Computed values

Compound  Space group  Case  Method  Remark  Result  experimental value
zirconium diboride  P6/mmm, No. 191  slip by 1/3[2-1-10] on the (01-11) plane, glide plane in the 1.45 Å interlayer gap  LDA on r2SCAN geometries  not checked against measurements  unstable SFE with both in-plane and out-of-plane relaxation 3281 mJ/m²  -
aluminum(211) surface  Fm-3m, No. 225  15.5 Å thick slab, relaxed (1×1) surface, cleaved between atomic layers 0.81 Å apart  DFT (r2SCAN)  -  E_vac − E_F 4.16 eV  Al (α-Al, fcc, Fm-3m): work function = 4.28 eV
rutile stannic oxide  -  Y dopant on a Sn site, lowest-energy configuration for each charge state  DD-r2SCAN  not checked against measurements  lowest principal value of the defect elastic dipole, q = -1, Fermi energy at the valence-band maximum (expansion positive) 10.2 eV; middle principal elastic dipole moment at charge -1, Fermi level at VBM (sign convention: positive expands the crystal) 17.6 eV; maximum eigenvalue of the elastic dipole tensor P_ij for q = -1 and E_F = E_VBM (positive = expansive) 17.8 eV  -
surface step CCHCHCHCHC(ads) → CHCHCHC(ads) + CHC(ads) on CsCl-structured RuSi(110) with mixed Ru/Si termination  -  -  optB88-vdW//rev-vdW-DF2  not checked against measurements  reaction energy with each species adsorbed separately 0.87 eV  -
body-centered cubic tantalum metal  -  F interstitial, ground-state configuration along the migration path  DFT (PBEsol)  this method missed its lab check  defect relaxation volume 10.0 Å^3  -
tantalum disilicide  P6222, No. 180  Au dopant on a Ta site, Δμ_i ≤ 0 and vacancy E_f ≥ 0 as the only bounds on the rich limits, no limits from other compounds  optB86b-vdW on r2SCAN geometries  not checked against measurements  solution energy of Au under Ta-rich conditions, relative to bulk Au 3.59 eV; solution energy of Au under Si-rich conditions, relative to bulk Au 2.23 eV  -
amorphous oxide with a metal composition of In:Ga:Zn = 4:2:3  -  In atom (bonded to 5 O; 3.64 Å from the defect) at an O vacancy holding one H (charge -1; as H on metal; the missing O was bonded to 3 In; nearest metals In at 1.4 Å, In at 2.1 Å, In at 2.3 Å, Zn at 2.9 Å and Zn at 3.3 Å)  LAK on r2SCAN geometries  such values missed their lab check, which had only other elements; a learned potential made the glass; it may ionize in a larger cell; metals trap two of the electrons, and in HSE06 such forms are almost never as stable as charge +1  quadrupole coupling constant C_Q of ¹¹⁵In -162 MHz  -
rupture of the Si–N linkage of Si(NH2)2(OH)-NHSiH3, a molecular model of silicon nitride, by HF together with H3PO4 in aqueous medium  -  1 M pre-complexed etchant, +3 explicit H2O, associative route  LC-ωPBE-D3(BJ)/SMD//B3LYP-D4  this method missed its lab check; the vibrations don't confirm a saddle  ΔG‡(TS1) vs. separated reactants (Si–F formation, 25 °C) 10.8 kJ/mol  -
bare monoclinic HfO2(001) substrate  -  ordered monolayer of the phosphonic acid C12H27O3P (R-PO(OH)2 → RPO3H* + H*, R = dodecyl, H* on a surface anion), 3.79 molecules/nm², 1 per cell  rev-vdW-DF2  this kind of calculation missed its lab check; such tilts were far too large; includes a rearrangement of the surface  polar angle of the tail axis measured from the substrate normal 49 degrees  -
gaseous InFCl  -  name: chlorofluoroindium  ωB97X-D3(BJ)  -  internuclear separation R(In–F) 1.958 angstrom; internuclear separation R(In–Cl) 2.336 angstrom; Cl–In–F interatomic angle 117 degrees  -
bulk ScF3  Pm-3m  etch reaction ScF3(s) + 2 PMe3(g) → ScF3(PMe3)2(g)  ωB97M-V//r2SCAN+rVV10  only r2SCAN+rVV10 has a lab check's verdict  overall reaction energy per removed atom 1.68 eV  -
Rh adatom on Mo(100)  -  -  transition-state theory on PBEsol  the same calculation in r2SCAN+rVV10 missed its lab check on barriers; a lower route may have been missed  adatom hop rate per path along the second-easiest diffusion direction at 25 °C 2.6e-07 s⁻¹; adatom hop rate per path along the second-easiest diffusion direction at 100 °C 0.0017 s⁻¹; adatom hop rate per path along the second-easiest diffusion direction at 250 °C 37 s⁻¹; adatom hop rate per path along the second-easiest diffusion direction at 400 °C 9400 s⁻¹  -
low-density non-crystalline InGaZnO4 (mass density 4.75 g/cm³)  -  O atom (bonded to 3 Ga; 2.68 Å from the defect) at interstitial H (charge -1; as H on metal; nearest metals Ga at 1.6 Å, In at 2.3 Å, Zn at 2.7 Å, Ga at 3.0 Å and Ga at 3.0 Å)  DFT (r2SCAN)  such values missed their lab check; a learned potential made the glass; usually not the lowest form at this charge; includes a lasting rearrangement of the glass  C_Q(¹⁷O) 3.01 MHz; asymmetry parameter η of the electric field gradient tensor 0.74  -
N vacancy close to the GaN(0001)/Al2O3 interface  -  6.1 Å into GaN from interface 2, N-face GaN (000-1) / Al2O3, 4-fold Ga coordination  DFT (r2SCAN)  one site in one model; not converged with the cell's size; the same calculation in HSE06 missed its lab check  thermodynamic charge transition level ε(+3/+1) referenced to the GaN valence band maximum 0.08 eV  -
free-standing (111) slab of polar orthorhombic (Pca21) ZrO2 with 3 cation layers  -  P ∥ c, 4 H2O(ads) per face and 1 H⁺ transferred (+ face → − face) per 46 Å² cell  r2SCAN+rVV10  not checked against measurements  mean QTAIM charge of the cations in cation plane 1 from the surface at the positive end of the polarization 2.68 e; mean QTAIM charge of the cations in cation plane 2 from the surface at the positive end of the polarization 2.68 e; mean QTAIM charge of the cations in cation plane 3 from the surface at the positive end of the polarization 2.68 e  -
*RhCl(CO)2 + *O → *RhCl(CO) + *CO2 on Rh(111)  -  -  harmonic transition-state theory on r2SCAN+rVV10//rev-vdW-DF2  the same calculation in rev-vdW-DF2 missed its lab check on barriers; the saddle is only one stage's, and another may be higher; a lower path, on which other bonds change too, may exist; DFT didn't follow the whole path; the slab's lower magnetic state isn't used  log10(k_f/s⁻¹) at 200 °C, per site at unit coverages -6.2; log10(k_f/s⁻¹) at 300 °C, per site at unit coverages -2.7; log10(k_f/s⁻¹) at 400 °C, per site at unit coverages -0.3; log10 of the backward rate constant in site⁻¹ s⁻¹ at 300 °C and unit coverages 2.0  -
formation of Ta(SiH2CH3)(CH3)2Cl2 from Ta(CH3)3Cl2 and SiH2 via gas-phase insertion  -  -  ωB97X-D3(BJ)  -  Ta–C bond distance (reacting bond, first reactant) 2.14 angstrom; Mayer bond order in reactant 1 of the Ta–C bond involved in the reaction 1.10; Hirshfeld stockholder charge of the first reactant's tantalum atom 0.68 e  -
gaseous InH3(PH3)  -  name: trihydrido(phosphine)indium  ωB97X-D3(BJ)  -  stockholder (Hirshfeld) charge on In 0.25 e; Hirshfeld charge q per single-atom H ligand on the central In -0.16 e; Hirshfeld partial charge on the phosphine ligand 0.24 e  -
organosilicate glass (SiCOH) with two methyl groups to three Si (modelled as Si27C18O45H54)  -  reaction Si-CH3 + H2S → Si-SH + CH4 of one molecule with one Si-CH3 bond, lowest found in a search over such bonds  PBE0-D3(BJ) on r2SCAN+rVV10 geometries  the same calculation in r2SCAN+rVV10 missed its lab check on reaction energies; the glass is a bond-switching model  reaction energy (relative to the gas-phase molecule and pristine glass, by-product in the gas phase, negative if exothermic) -0.74 eV  -
platinum  Fm-3m, No. 225  freestanding NW (wire axis ∥ [100], D = 0.86 nm), 15 atoms per period  RPBE on rescaled PBEsol geometries  -  maximum atomic magnetic moment 0.22 μ_B; lowest site magnetic moment (largest moment taken as positive) 0.04 μ_B; net total of the atom-resolved magnetic moments (15-atom cell) 1.77 μ_B  -
[SiO(H2SiO4)(OH)2]2- + H4SiO4 = [SiO(H2SiO4)(H3SiO4)(OH)]2- + H2O (aqueous)  -  ligand, in any protonation state: silicate  ωB97M-V/C-PCM//B3LYP-D4 with no outer waters  not checked against measurements, and ωB97M-V/SMD's mean absolute error on binding constants is 8.1 log units  log K at 25 °C 9.2  -
α-aluminum oxide  -  pair made of a F dopant on an O site and the H interstitial, charge -1, spin 1/2, about C1 symmetry, nucleus: Al with 5 O at 1.85 to 2.13 Å, with the most spin  DD-PBE0 on HSE06 geometries  this charge is never the stable one  ²⁷Al C_Q -11.5 MHz; Voronoi spin population of the atom 0.290 electrons  -
amorphous gallium zinc oxide with an atomic Ga:Zn ratio of 1:1  -  O atom (bonded to 2 Ga and 1 Zn; 3.13 Å from the defect) at an O vacancy (charge +2; the missing O was bonded to 1 Ga and 3 Zn; nearest metals Zn at 2.0 Å, Zn at 2.3 Å, Zn at 2.5 Å, Ga at 3.2 Å and Ga at 3.2 Å)  DFT (r2SCAN)  not checked against measurements; a learned potential made the glass; includes a lasting rearrangement of the glass; without the cell's charged background, about 0.2 eV higher per unit of positive charge; with the core hole its sign may differ  initial-state oxygen 1s core-electron binding energy minus its mean value in the film without defects -0.01 eV; ΔE_B(O 1s, initial state) with respect to the same site in the defect-free cell 0.27 eV  -
neutral Si atom interacting with a neutral Hf atom in vacuum  -  lowest state found, E(AB) − E(A) − E(B)  scalar-relativistic MP2  not checked against measurements; lacks spin-orbit coupling, which matters here; less sure, as one determinant describes the pair poorly  E_int at R = 1.6 Å 6.869 eV; E_int at R = 2 Å -1.534 eV; E_int at R = 2.2 Å -2.600 eV  -